DFT results

At the DFT (PBE) level, α-zinc phosphide (uniaxial [100] strain of +1.6%) shows a lattice constant c of 11.33 Å, a ρ of 4.528 g/cm^3, an average distance from each atom to its closest neighbor of 2.370 Å, a shortest Zn–neighbor distance in the first coordination shell of 2.334 Å, a maximum first-shell bond length around zinc of 2.626 Å and an average Poisson strain of -0.406 %. In experiments on unstrained Zn3P2 (tetragonal, P42/nmc), a = 8.1, c = 11.45 Å and the density is 4.55 g/cm³ (286 K). At the DFT (PBEsol) level, Pb$_2$GaNbO$_6$ [P4/mmm, tetragonal] (under biaxial strain of -0.5% in the (100) plane) shows a lattice constant c of 7.896 Å, a ρ of 8.983 g/cm^3, an average distance from each atom to its closest neighbor of 2.103 Å, a shortest O–neighbor distance in the first coordination shell of 1.959 Å, a maximum first-shell bond length around oxygen of 1.993 Å and an ε$_{zz}$ (z normal to the (100) plane) of 0.369 %. At the rev-vdW-DF2 level, AgPO3 [R3m] (remark: doubtful) shows a lattice constant c of 7.799 Å. According to DFT (PBE), PbSn$_4$Se$_5$ [I4/mmm, tetragonal] (uniaxial [100] strain of +2.4%) has a lattice constant c of 30.43 Å, a ρ of 6.281 g/cm^3, an average distance from each atom to its closest neighbor of 3.007 Å, a shortest Se–neighbor distance in the first coordination shell of 2.986 Å, a maximum first-shell bond length around selenium of 3.105 Å and an average Poisson strain of -0.774 %. According to DFT (PBE), TaNb$_3$N$_4$ [P$\bar{6}$m2, hexagonal] (uniaxial [11$\bar{2}$0] strain of -0.8%) has a lattice constant c of 11.18 Å, a ρ of 10.02 g/cm^3, an average distance from each atom to its closest neighbor of 2.207 Å, a shortest Nb–neighbor distance in the first coordination shell of 2.206 Å, a maximum first-shell bond length around niobium of 2.225 Å and an average Poisson strain of 0.196 %. At the DFT (PBE) level, Cu2ZnSnSe4 [I-42m] (+1.5% biaxial strain in the (100) plane) shows a lattice constant c of 11.70 Å, a ρ of 5.380 g/cm^3, an average distance from each atom to its closest neighbor of 2.474 Å, a shortest Zn–neighbor distance in the first coordination shell of 2.516 Å, a maximum first-shell bond length around zinc of 2.516 Å and an ε$_{zz}$ (z normal to the (100) plane) of -1.848 %. When unstrained Cu2ZnSnSe4 (stannite, I-42m) is measured, a = 5.681, c = 11.34 Å (300 K) and the density is 5.67 g/cm³ (298 K). According to DFT (PBEsol), silver(I) carbonate [C2/m, monoclinic] (remark: doubtful) has a lattice constant c of 6.971 Å. At the DFT (PBEsol) level, Mn$_2$ZrTiO$_6$ [R3, rhombohedral] (uniaxial [1$\bar{1}$00] strain of +0.5%) shows a lattice constant c of 14.12 Å, a ρ of 5.108 g/cm^3, an average distance from each atom to its closest neighbor of 1.984 Å, a shortest Mn–neighbor distance in the first coordination shell of 2.046 Å, a maximum first-shell bond length around manganese of 2.293 Å and an average Poisson strain of -0.179 %. At the DFT-LDA level, Ti3V2CN4 [R-3m] (+2.4% uniaxial strain along [11-20]) shows a lattice constant c of 35.53 Å, a ρ of 5.816 g/cm^3, an average distance from each atom to its closest neighbor of 2.056 Å, a shortest C–neighbor distance in the first coordination shell of 2.027 Å, a maximum first-shell bond length around carbon of 2.043 Å and an average Poisson strain of -0.549 %. At the DFT (PBEsol) level, Co$_4$GaGe$_3$ [R3, rhombohedral] (under biaxial strain of +1% in the (11$\bar{2}$0) plane) shows a lattice constant c of 8.091 Å, a ρ of 8.938 g/cm^3, an average distance from each atom to its closest neighbor of 2.358 Å, a shortest Ga–neighbor distance in the first coordination shell of 2.412 Å, a maximum first-shell bond length around gallium of 2.850 Å and an ε$_{zz}$ (z normal to the (11$\bar{2}$0) plane) of -0.840 %. According to DFT (PBEsol), Sr$_2$TiSnO$_6$ [P4/mmm, tetragonal] (uniaxial [100] strain of +1%) has a lattice constant c of 3.986 Å, a ρ of 5.731 g/cm^3, an average distance from each atom to its closest neighbor of 2.130 Å, a shortest Sr–neighbor distance in the first coordination shell of 2.803 Å, a maximum first-shell bond length around strontium of 2.839 Å and an average Poisson strain of -0.252 %. At the DFT (PBE) level, CoSbO4 [I-4m2] (-1.6% biaxial strain in the (100) plane) shows a lattice constant c of 9.191 Å, a ρ of 5.806 g/cm^3, an average distance from each atom to its closest neighbor of 1.925 Å, a shortest Co–neighbor distance in the first coordination shell of 1.882 Å, a maximum first-shell bond length around cobalt of 1.997 Å and an ε$_{zz}$ (z normal to the (100) plane) of 0.741 %.